LAK predicts that Pd8SeS (P-4) (+1.6% uniaxial strain along [100]) has a computed band gap of 0.0 eV.